First-principles data

1. Os2B (#194), spin-orbit: if heavy: Ziman's formula (on r2SCAN's electron-phonon coupling, with PBEsol's spin-orbit correction) (1/ρ)(dρ/dT) of the phonon-limited resistivity at 300 K in r2SCAN with any SOC correction 0.401 % per K
2. HfZrAl5Si (Pmma): Ziman's formula (on r2SCAN's electron-phonon coupling, with PBEsol's spin-orbit correction) (1/ρ)(dρ/dT) of the phonon-limited resistivity at 300 K in r2SCAN with any SOC correction 0.383 % per K